Calculated properties

Q: What does transition-state theory on rev-vdW-DF2//r2SCAN+rVV10 give for the reaction Hf(NMe2)4 → C8H23HfN4* + H* (by C-H scission; Hf(NMe2)4 = tetrakis(dimethylamido)hafnium) at a full inhibitor layer of methoxytrimethylsilane (bound by SiMe3(OMe) → SiC4H11O* + ½ H2; 2.5 per nm²) on bare Ru(0001) surface (A = 1.57 nm², P = 10 Pa) (remark: not checked against measurements; with estimated vibrations)?
A: The activation energy of the reaction from the adsorbed state, from the local Arrhenius slope at 250 °C is 0.87 eV, the common logarithm of the forward reaction rate coefficient (per second, from the adsorbed state) at 250 °C is 0.3, the log10 of the reverse rate constant in s⁻¹ at 250 °C is 8.2 and the log10 of the probability of reaction per gas-surface collision at 250 °C is -14.1.

Q: What does transition-state theory on rev-vdW-DF2//r2SCAN+rVV10 give for the reaction [C4H9O3P]H* + RuCp2 → [C4H9O3P]Ru(C5H5)* + CpH (RuCp2 = bis(cyclopentadienyl)ruthenium) at a full inhibitor layer of butylphosphonic acid (bound by BuPO3H2 + OH* → PC4H10O3* + H2O; 0.7 per nm²) on methylated a-SiO₂ (SiOCH model) with 2.8 Si-CH₃ and 1.4 OH per nm² (A = 1.45 nm², P = 10 Pa) (remark: not checked against measurements; one patch of a glass that a learned potential made; the slab may have a lower form; with estimated vibrations)?
A: The activation energy of the reaction from the adsorbed state, from the local Arrhenius slope at 250 °C is 1.93 eV, the common logarithm of the forward reaction rate coefficient (per second, from the adsorbed state) at 250 °C is -6.6, the log10 of the reverse rate constant in s⁻¹ at 250 °C is 5.7, the E_A (Arrhenius) for volatile product desorption at 250 °C is 1.18 eV, the log10[k_des(product) (s⁻¹)] at 250 °C is 7.3 and the log10 of the probability of reaction per gas-surface collision at 250 °C is -17.6.

Q: What does transition-state theory on optB88-vdW//r2SCAN+rVV10 give for the reaction Hf(NMe2)4 → C8H23HfN4* + H* (by C-H scission; Hf(NMe2)4 = tetrakis(dimethylamido)hafnium) at a full inhibitor layer of ethanethiol (bound by EtSH → C2H5S* + ½ H2; 6.1 per nm²) on bare W(110) surface (A = 1.48 nm², P = 10 Pa) (remark: not checked against measurements; the inhibitors move aside, over an unknown barrier; with estimated vibrations)?
A: The activation energy of the reaction from the adsorbed state, from the local Arrhenius slope at 250 °C is 2.36 eV, the common logarithm of the forward reaction rate coefficient (per second, from the adsorbed state) at 250 °C is -14.2 and the log10 of the probability of reaction per gas-surface collision at 250 °C is -27.6.

Task: estimate the transition-state theory on rev-vdW-DF2//r2SCAN+rVV10 result for the reaction MoO2Br2 → MoO2Br* + Br* at a full inhibitor layer of bis(dimethylamino)dimethylsilane (bound by SiMe2(NMe2)2 → SiC4H12N* + C2H6N*; 1.1 per nm²), less one molecule per cell, on TiN (100), bare (A = 1.78 nm², P = 10 Pa) (remark: not checked against measurements; its electronic state is in doubt; with estimated vibrations).
Answer: activation energy of the reaction from the adsorbed state, from the local Arrhenius slope at 400 °C 0.74 eV, common logarithm of the forward reaction rate coefficient (per second, from the adsorbed state) at 400 °C 7.6, log10 of the reverse rate constant in s⁻¹ at 400 °C 11.1 and log10 of the one-way (forward) rate per site in s⁻¹ at 400 °C, with no reverse reaction 4.1

Q: What does transition-state theory on optB88-vdW//r2SCAN+rVV10 give for the reaction MoCl5 → MoCl3* + Cl* + Cl* (in which further bonds part too) on clean C54-TiSi₂(001) surface (A = 1.57 nm², P = 10 Pa) (remark: r2SCAN+rVV10 missed its lab check on sticking probabilities; other bonds change too; the slab has a lower form)?
A: The activation energy of the reaction from the adsorbed state, from the local Arrhenius slope at 250 °C is 0.20 eV, the common logarithm of the forward reaction rate coefficient (per second, from the adsorbed state) at 250 °C is 10.7, the log10 of the reverse rate constant in s⁻¹ at 250 °C is 5.2 and the log10 of the probability of reaction per gas-surface collision at 250 °C is 0.0.

Q: What does transition-state theory on ωB97M-V//r2SCAN+rVV10 give for the reaction [C4H11O3P]* + Ru(tmm)(CO)3 → [C4H11O3P]Ru(tmm)(CO)2* + CO (Ru(tmm)(CO)3 = tricarbonyl(trimethylenemethane)ruthenium) at a full inhibitor layer of butylphosphonic acid (bound by BuPO3H2 + OH* → PC4H10O3* + H2O; 4.5 per nm²) on hydroxylated monoclinic ZrO2(-111), with 4.5 bridging OH per nm² (1.33 nm² cell, gas at 10 Pa) (remark: not checked against measurements; an unconfirmed saddle; the reference layer relaxed to a lower form; with estimated vibrations)?
A: The activation energy of the reaction from the adsorbed state, from the local Arrhenius slope at 250 °C is 1.78 eV, the common logarithm of the forward reaction rate coefficient (per second, from the adsorbed state) at 250 °C is -3.9, the log10 of the reverse rate constant in s⁻¹ at 250 °C is 9.3 and the log10 of the probability of reaction per gas-surface collision at 250 °C is -17.5.

Q: What does transition-state theory on HSE06-D3(BJ)//r2SCAN+rVV10 give for the reaction EtOH → OEt* + H* (by O-H scission, opening one of the surface's Si-Si bonds; EtOH = ethanol) on Si(100)-(2×1), with one H on each dimer atom (1.18 nm² cell, gas at 10 Pa) (remark: r2SCAN+rVV10 missed its lab check on sticking probabilities)?
A: The activation energy of the reaction from the adsorbed state, from the local Arrhenius slope at 250 °C is 1.10 eV, the common logarithm of the forward reaction rate coefficient (per second, from the adsorbed state) at 250 °C is 1.1, the log10 of the reverse rate constant in s⁻¹ at 250 °C is -3.6 and the log10 of the probability of reaction per gas-surface collision at 250 °C is -12.2.

Task: estimate the transition-state theory on ωB97M-V//r2SCAN+rVV10 result for the reaction Ru(chd)(CO)3 → RuC9H8O3(NH2)* (in which the surface's Si-N bond parts, with what it took from the surface in brackets; Ru(chd)(CO)3 = tricarbonyl(1,3-cyclohexadiene)ruthenium) at a full inhibitor layer of acetic acid (bound by AcOH + NH2* → C2H3O2* + NH3; 4.3 per nm²), less one molecule per cell, on non-crystalline Si₃N₄ with 4.3 surface NH₂ and 4.3 surface NH per square nanometer (A = 1.16 nm², P = 10 Pa) (remark: not checked against measurements; its edge-sharing tetrahedra may be unusually reactive; one patch of a glass that a learned potential made; the slab has a lower form; with estimated vibrations).
Answer: activation energy of the reaction from the adsorbed state, from the local Arrhenius slope at 250 °C 1.46 eV, common logarithm of the forward reaction rate coefficient (per second, from the adsorbed state) at 250 °C -3.2, log10 of the reverse rate constant in s⁻¹ at 250 °C -1.0 and log10 of the one-way (forward) rate per site in s⁻¹ at 250 °C, with no reverse reaction -9.6

Q: What does transition-state theory on optB88-vdW//r2SCAN+rVV10 give for the reaction Ru(EtCp)2 → C14H17Ru* + H* (by C-H scission, and then H2O leaves to the gas; Ru(EtCp)2 = bis(ethylcyclopentadienyl)ruthenium) at a full inhibitor layer of (dimethylamino)trimethylsilane (bound by SiMe3(NMe2) + H* → SiC3H9* + C2H7N; 2.8 per nm²) on OH-covered Cu₂O(100) (5.6 bridging OH per nm²), a model for native Cu oxide (A = 1.43 nm², P = 10 Pa) (remark: not checked against measurements; a higher saddle may lie on the way; a surface atom is drawn up, over an unknown barrier; an unconfirmed saddle; with estimated vibrations)?
A: The activation energy of the reaction from the adsorbed state, from the local Arrhenius slope at 250 °C is 2.93 eV, the common logarithm of the forward reaction rate coefficient (per second, from the adsorbed state) at 250 °C is -14.2, the log10 of the reverse rate constant in s⁻¹ at 250 °C is 8.8 and the log10 of the probability of reaction per gas-surface collision at 250 °C is -28.8.

Q: What does transition-state theory on optB88-vdW//r2SCAN+rVV10 give for the reaction [C2H3O2]* + MoCl5 → Cl* + [C2H3O2]MoCl4* at a full inhibitor layer of acetic acid (bound by AcOH + OH* → C2H3O2* + H2O; 3.9 per nm²) on a-Ta₂O₅ with a surface OH coverage of 4.7 per nm² (A = 1.27 nm², P = 10 Pa) (remark: not checked against measurements; from a constrained structure, not a true saddle; one patch of a glass that a learned potential made; the slab has a lower form; with estimated vibrations)?
A: The activation energy of the reaction from the adsorbed state, from the local Arrhenius slope at 400 °C is 0.57 eV, the common logarithm of the forward reaction rate coefficient (per second, from the adsorbed state) at 400 °C is 9.0 and the log10 of the one-way (forward) rate per site in s⁻¹ at 400 °C, with no reverse reaction is 4.1.

Task: estimate the transition-state theory on optB88-vdW//r2SCAN+rVV10 result for the reaction O-H* + Ru(EtCp)2 → O-Ru(EtCp)* + EtCpH (Ru(EtCp)2 = bis(ethylcyclopentadienyl)ruthenium) at a full inhibitor layer of (dimethylamino)trimethylsilane (bound by SiMe3(NMe2) + H* → SiC3H9* + C2H7N; 2.5 per nm²), less one molecule per cell, on a-HfO₂ with a surface OH coverage of 6.7 per nm² (A = 1.19 nm², P = 10 Pa) (remark: not checked against measurements; from a constrained structure, not a true saddle; one patch of a glass that a learned potential made; with estimated vibrations).
Answer: activation energy of the reaction from the adsorbed state, from the local Arrhenius slope at 250 °C 2.29 eV, common logarithm of the forward reaction rate coefficient (per second, from the adsorbed state) at 250 °C -9.6, log10 of the reverse rate constant in s⁻¹ at 250 °C 8.8 and log10 of the probability of reaction per gas-surface collision at 250 °C -16.3

Task: estimate the transition-state theory on HSE06-D3(BJ)//r2SCAN+rVV10 result for the reaction O-H* + WCl5 → O-WCl4* + HCl at a full inhibitor layer of acetic acid (bound by AcOH + OH* → C2H3O2* + H2O; 5.4 per nm²), less one molecule per cell, on amorphous Al2O3 with 7.2 OH per nm² (1.11 nm² cell, gas at 10 Pa) (remark: not checked against measurements; from a constrained structure, not a true saddle; one patch of a glass that a learned potential made; the reference layer relaxed to a lower form; the slab has a lower form; with estimated vibrations).
Answer: activation energy of the reaction from the adsorbed state, from the local Arrhenius slope at 400 °C 3.11 eV, common logarithm of the forward reaction rate coefficient (per second, from the adsorbed state) at 400 °C -9.4 and log10 of the probability of reaction per gas-surface collision at 400 °C -15.8

Q: What does transition-state theory on rev-vdW-DF2//r2SCAN+rVV10 give for the reaction HfCp(NMe2)3 → C11H22HfN3* + H* (by C-H scission; HfCp(NMe2)3 = (cyclopentadienyl)tris(dimethylamido)hafnium) at a full inhibitor layer of 2,2,6,6-tetramethyl-3,5-heptanedione (enol) (bound by Hthd → C11H19O2* + ½ H2; 1.3 per nm²) on bare Cu(111) surface (A = 1.48 nm², P = 10 Pa) (remark: not checked against measurements; the inhibitors move aside, over an unknown barrier; with estimated vibrations)?
A: The activation energy of the reaction from the adsorbed state, from the local Arrhenius slope at 250 °C is 0.93 eV, the common logarithm of the forward reaction rate coefficient (per second, from the adsorbed state) at 250 °C is 3.8 and the log10 of the probability of reaction per gas-surface collision at 250 °C is -8.9.

Q: What does transition-state theory on rev-vdW-DF2//r2SCAN+rVV10 give for the reaction Ru(tmm)(CO)3 → Ru(tmm)(CO)2* + CO (Ru(tmm)(CO)3 = tricarbonyl(trimethylenemethane)ruthenium) on OH-passivated 4H-SiC(0001) (one Si–OH bond per topmost Si) (A = 0.98 nm², P = 10 Pa) (remark: this method missed its lab check on sticking probabilities; a higher saddle may lie on the way; on the hexagonally stacked one of this polytype's two terraces)?
A: The activation energy of the reaction from the adsorbed state, from the local Arrhenius slope at 250 °C is 1.86 eV, the common logarithm of the forward reaction rate coefficient (per second, from the adsorbed state) at 250 °C is -4.7 and the log10 of the probability of reaction per gas-surface collision at 250 °C is -19.0.

Q: What does transition-state theory on optB88-vdW//r2SCAN+rVV10 give for the reaction O-H* + HfCp2Me2 → O-Hf(C5H5)2Me* + CH4 (HfCp2Me2 = bis(cyclopentadienyl)dimethylhafnium) on amorphous TiO2 with 4.1 OH per nm² (1.46 nm² cell, gas at 10 Pa) (remark: r2SCAN+rVV10 missed its lab check on sticking probabilities; one patch of a glass that a learned potential made)?
A: The activation energy of the reaction from the adsorbed state, from the local Arrhenius slope at 250 °C is 0.21 eV, the common logarithm of the forward reaction rate coefficient (per second, from the adsorbed state) at 250 °C is 9.7, the log10 of the reverse rate constant in s⁻¹ at 250 °C is -11.8 and the log10 of the probability of reaction per gas-surface collision at 250 °C is 0.0.

Q: What does transition-state theory on rev-vdW-DF2//r2SCAN+rVV10 give for the reaction MoOF4 → MoOF3* + F* at a full inhibitor layer of bis(dimethylamino)dimethylsilane (bound by SiMe2(NMe2)2 → SiC6H17N2* + ½ H2; 2.0 per nm²), less one molecule per cell, on bare Mo(110) surface (A = 1.54 nm², P = 10 Pa) (remark: not checked against measurements; with estimated vibrations)?
A: The activation energy of the reaction from the adsorbed state, from the local Arrhenius slope at 400 °C is 0.13 eV, the common logarithm of the forward reaction rate coefficient (per second, from the adsorbed state) at 400 °C is 12.3, the log10 of the reverse rate constant in s⁻¹ at 400 °C is 10.3 and the log10 of the one-way (forward) rate per site in s⁻¹ at 400 °C, with no reverse reaction is 4.2.